Computed values

crystal  case  functional  remark  (+3/+2) charge transition level above the VBM of amorphous InGaZnO4 [eV]
missing O atom with 2 H atoms added, near the boundary of amorphous SiO2 on amorphous InGaZnO4  at a depth of 2.2 Å in amorphous InGaZnO4 from interface 2  HSE06  one site in one model; a metastable level; the glass itself may hold the carrier; the passivant doesn't stay bonded at the defect; includes a wider rearrangement of the stack; an unsure charge correction; this method missed its lab check  1.99